Computed values

Within r²SCAN, Tl3H2Br (space group Immm) (at 1.5 GPa) is found to have a softest optical mode frequency at q = 0 (negative if unstable) of -28.38 cm⁻¹.
HfSn$_{2}$SiO$_{6}$ (space group R3) (-1% (0001) biaxial strain) was studied in rVV10, where its softest optical mode frequency at q = 0 (negative if unstable) equals 110.8 cm⁻¹.